HSE06 ΔSCF run on SiO2 on Si(111), O atom (bonded to 2 Si at 1.64 to 1.67 Å with an angle of 139°; 0.6 Å into the amorphous SiO2 from the interface) in a stack (remark: atoms' shifts narrowly missed their lab check; one small model of the interface) finished: core-level O 1s binding-energy shift (relative to the mean line inside the amorphous SiO2) = -1.08 eV
r2SCAN+rVV10 run on BPSG with an atomic ratio B:P:Si = 3:2:14 (modeled as Si28B6P4O75), one triplet O2 molecule, min.-energy site, 1 cell, d(center–nearest atom) = 3.01 Å in pristine glass, min. contact d(O···O) = 3.05 Å (remark: not checked against measurements; the glass is a bond-switching model; the search can miss sites where the gas takes an electron or reacts) finished: solution energy (from the free gas, negative if bound) = -0.31 eV, zero-point correction to the solution energy = 0.02 eV
DFT-r2SCAN run on amorphous InGaO_x (In/Ga = 1/5), Ga atom (bonded to 4 O; 3.71 Å from the defect) at interstitial H (charge -1; as a hydroxyl; nearest metals Ga at 2.4 Å, Ga at 2.4 Å, In at 2.5 Å, In at 2.6 Å and Ga at 3.0 Å) (remark: not checked against measurements; a learned potential made the glass; metals trap two of the electrons, and in HSE06 such forms are almost never as stable as charge +1; without the cell's charged background, about 0.2 eV higher per unit of positive charge; with the core hole its sign may differ) finished: initial-state Ga 1s binding-energy shift (relative to its element's mean in the defect-free film) = -0.23 eV, initial-state Ga 1s binding-energy shift (relative to the same atom without the defect) = -0.04 eV
CCSD(T)//ωB97X-D3(BJ) run on homogeneous gas-phase silylation step TaF5 + Si2H6 → Ta(SiH3)F4 + SiH3F (remark: not checked against measurements) finished: reaction enthalpy at 298 K = 46.4 kJ/mol
r2SCAN+rVV10 run on polar o-HfO2 with 3.12% of the cations replaced by Mg and 1.56% of the O sites left vacant as compensation, coherently strained (001) film, -2% biaxial, disorder represented by one Hf31MgO63 quasirandom cell, single ferroelectric domain, 1-axis long, 3-axis parallel to the fluorite-referenced polarization (remark: not checked against measurements) finished: elastic constant C44 = 95 GPa, elastic constant C55 = 102 GPa, elastic constant C66 = 146 GPa
HSE06 on r2SCAN geometries run on In2O3 (amorphous), In atom (bonded to 6 O; 3.67 Å from the defect) at interstitial H (charge -1; as a hydroxyl; nearest metals In at 2.2 Å, In at 2.4 Å, In at 2.5 Å, In at 3.0 Å and In at 3.4 Å) (remark: such values missed their lab check, which had only other elements; a learned potential made the glass; it may ionize in a larger cell; metals trap two of the electrons, and in HSE06 such forms are almost never as stable as charge +1) finished: quadrupole coupling C_Q of ¹¹⁵In = -197 MHz
RPBE on rescaled rev-vdW-DF2 geometries run on inward hydrogen diffusion at RuAl(100) (Al-terminated), 1.4 H/nm², most stable site at depth ≤ 2.15 Å → most stable site at 2.15–4.3 Å depth (remark: not checked against measurements; has an imaginary mode, so a lower structure may lie near) finished: overall barrier (without zero-point energy) = 0.18 eV
transition-state theory on rev-vdW-DF2//r2SCAN+rVV10 run on amorphous SiO2 surface with an OH density of 4.1 nm⁻², reaction O-[C4H12NSi]* + MoF6 → O-MoF5* + [C4H12NSi]F at a full inhibitor layer of bis(dimethylamino)dimethylsilane (bound by SiMe2(NMe2)2 + H* → SiC4H12N* + C2H7N; 2.1 per nm²), less one molecule per cell,, 1.45 nm² surface unit cell, gas-phase pressure of 10 Pa (remark: not checked against measurements; its electronic state is in doubt; one patch of a glass that a learned potential made; the reference layer relaxed to a lower form; the slab has a lower form; with estimated vibrations) finished: log10 of the net rate per site in s⁻¹, ignoring competing reactions (250 °C) = -16.1, log10 of the net rate per site in s⁻¹, ignoring competing reactions (400 °C) = -12.4, log10 of the net rate per site in s⁻¹, ignoring competing reactions (550 °C) = -10.0
DFT-r2SCAN run on a Ga vacancy with added H near the interface of amorphous SiO2 on amorphous InGaZnO4, 2.6 Å into the amorphous InGaZnO4 from interface 1 (remark: one site in one model; one charge is only metastable; the glass itself may hold the carrier; includes a wider rearrangement of the stack; the same calculation in HSE06 missed its lab check) finished: transition level above valence band of amorphous InGaZnO4 (+3/+2) = -0.11 eV
B3LYP-D4/C-PCM run on Si-Ge bond oxidation in SiGe (modeled as a Si(GeH3)(OH)2-GeH3 cluster) by peracetic acid (PAA) in aqueous solution, 3 extra explicit H2O, [etchant] = 1 M, multistep oxidation pathway (remark: this method missed its lab check; ωB97M-V's barriers for Ge and SiGe are far above those from measured etch rates) finished: Gibbs energy rise at 25 °C (between the two points that set ωB97M-V's barrier) = 68.0 kJ/mol
ωB97M-V/SMD//B3LYP-D4 with no outer waters run on the aqueous conversion of [Ru(N2H4)(H2O)5]³⁺ (octahedral, doublet, ligand bound by 1 amine N) to [Ru(N2H5)(OH)(H2O)4]³⁺ (octahedral, doublet, ligand bound by 1 amine N, protonated at amine N), balanced by liquid water; ligand, in any protonation state: hydrazine (remark: not checked against measurements) finished: standard Gibbs energy change at 25 °C = -9.4 kJ/mol
RPBE//rev-vdW-DF2 run on reaction Ir(EtCp)(cod)* → Ir(cod)* + (EtCp)* on Ir(111) precovered with 5.0 O per nm², 1.61 nm² cell, cod: 1,5-cyclooctadiene (remark: the saddle is mainly another motion than the bond's breaking; the clean surface's value is doubtful) finished: energy of the transition state less that on the clean surface, both relative to the gas = 0.15 eV
LC-ωPBE-D3(BJ)/SMD//B3LYP-D4 run on aqueous cleavage of the Si-O bond of Si(OH)2(O⁻)-OSiH3 (a cluster model of SiO2 in an alkali) by HF with H3O⁺, microsolvated by 3 additional H2O, c(preassociated etchant) = 1 mol/L, associative path (remark: this method missed its lab check) finished: Gibbs energy of the reactant complex relative to the separated reactants (25 °C) = -74.7 kJ/mol, Gibbs energy of the first transition state relative to the separated reactants (Si-F forms, 25 °C) = -39.6 kJ/mol, Gibbs energy of the first intermediate relative to the separated reactants (adduct, 25 °C) = -58.4 kJ/mol, Gibbs energy of the second transition state relative to the separated reactants (H transfer, 25 °C) = -55.4 kJ/mol, Gibbs energy of the second intermediate relative to the separated reactants (adduct, 25 °C) = -56.1 kJ/mol, Gibbs energy of the product complex relative to the separated reactants (25 °C) = -87.0 kJ/mol
r2SCAN+rVV10//rev-vdW-DF2 run on SiFCH3(ads) → SiCH3(ads) + F(ads) on Si-terminated IrSi(011) (axes b < a < c) (remark: the same calculation in rev-vdW-DF2 missed its lab check) finished: activation barrier from the adsorbed reactant = 0.48 eV
r2SCAN-D4//ωB97X-D3(BJ) run on gaseous GaMe2(NEtMe), name: (ethylmethylamido)dimethylgallium (remark: not checked against measurements) finished: adiabatic ionization energy = 7.10 eV
BEEF-vdW on rev-vdW-DF2 geometries run on pristine (0001) facet of Co, ordered monolayer of the amine C18H39N (R-NH2 → RNH2*, R = octadecyl) (remark: this kind of calculation missed its lab check) finished: packing density with the lowest energy per molecule (out of 3.81, 4.76 and 5.44) = 4.76 molecules/nm²
DFT-r2SCAN run on Si_Ni at the NiAl(110)//Ru(0001) CSL interface, substituting on the most open Ni site, one solute atom per 0.93 nm², matched at 8:15 surface cells, rotated by 30°, Ru strained by -0.2% and -2.2% (remark: not checked against measurements; an idealized interface, with no sites tried inside the Ru) finished: segregation energy from a substitutional site in bulk NiAl (negative if bound) = -1.86 eV
LDA on PBEsol geometries run on tantalum nitride [P-6m2], random distribution of nitrogen vacancies, concentration 24% on the nitrogen sublattice, 11.8 per 100 sites overall finished: density of states at the Fermi level = 0.29 states/(eV atom)
transition-state theory on r2SCAN+rVV10 run on amorphous HfO2 surface with an OH density of 6.7 nm⁻², reaction O-H* + HfCp2Me2 → O-Hf(C5H5)2Me* + CH4 (HfCp2Me2 = bis(cyclopentadienyl)dimethylhafnium) at a full inhibitor layer of bis(dimethylamino)dimethylsilane (bound by SiMe2(NMe2)2 + H* → SiC4H12N* + C2H7N; 1.7 per nm²), 1.19 nm² surface unit cell, gas-phase pressure of 10 Pa (remark: not checked against measurements; one patch of a glass that a learned potential made; with estimated vibrations) finished: Arrhenius activation energy of the reaction from the adsorbed state (250 °C) = 2.01 eV, log10 of the prefactor of the reaction from the adsorbed state in s⁻¹ (250 °C) = 11.3, log10 of the rate constant of the reaction from the adsorbed state in s⁻¹ (250 °C) = -8.1, log10 of the reverse rate constant in s⁻¹ (250 °C) = -8.2, log10 of the reaction probability per collision (250 °C) = -21.0
r2SCAN on r2SCAN+rVV10 geometries run on pristine tungsten (110) substrate, Hf atom (in C10H9ClHf; bonded to 10 C and Cl, and to 3 W of the surface) of reacted HfCp2Cl2 (split into C10H9ClHf (on W), H (on W) and Cl (on W)), surface concentration Γ = 0.88 nm⁻² (remark: other products may be lower) finished: Bader charge of Hf (ground state) = 1.80 e, Bader charge of Hf (with the core hole, counting its charge) = 1.43 e, adsorbate's gain of Bader electrons with the core hole (which overstates the charge transfer) = 1.15
DFT-r2SCAN run on gallium phosphide, H in an interstitial position, in the q = +1 charge state (remark: rough, as an atom is too loosely held to be harmonic) finished: stretching force constant between H and P (the nearest P) = 17.8 eV/Å², stretching force constant between H and Ga (the nearest Ga) = 0.8 eV/Å², stretching force constant between H and Ga (the 2nd to 4th nearest Ga) = 0.2 eV/Å², stretching force constant between H and P (the 2nd to 3rd nearest P) = 0.5 eV/Å²
PBEsol ΔSCF on r2SCAN+rVV10 geometries run on clean β-Si3N4(10-10) slab, C atom (in CH3Al; bonded to 3 H and Al) of reacted AlMe2Cl (split into CH3Al (on N), CH3 (on Si) and Cl (on Si)), surface concentration Γ = 0.76 nm⁻² (remark: not checked against measurements; other products may be lower) finished: core-level C 1s binding-energy shift (relative to C bonded to 3 H and Al in gaseous AlMe2Cl) = -0.33 eV
optB88-vdW//rev-vdW-DF2 run on the reaction SiH2Br2* → SiHBr2* + H* on Si-terminated tetragonal WSi2(112) (remark: not checked against measurements) finished: reaction energy (each species adsorbed separately) = -1.28 eV
LDA on PBEsol geometries run on amorphous Mo65O35, melt-quenched (remark: a learned potential made the glass) finished: density of states at the Fermi level = 0.55 states/(eV atom)